compound	system	theory	remark	transition level above valence band of amorphous InGaZnO4 (+3/+1) [eV]
complex of a Si vacancy and added H near the a-SiO2/a-InGaZnO4 heterointerface	1.8 Å from interface 1 on the amorphous SiO2 side	r2SCAN	one site in one model; one charge is only metastable; the passivant doesn't stay bonded at the defect; includes a wider rearrangement of the stack; its depth differs with its charge; the same calculation in HSE06 missed its lab check	-0.62